Calculated properties

According to r2SCAN+U, KCaCrO4 (space group P21/m) has an effective hole mass parallel to b of 4.2 mₑ and a hole effective mass mh* at 8° from [100] of 48 mₑ. According to r2SCAN+U, MgNbMoO6 (space group P42nm) has an in-plane (ab) hole effective mass of 8.1 mₑ and a hole effective mass along c of 1.6 mₑ.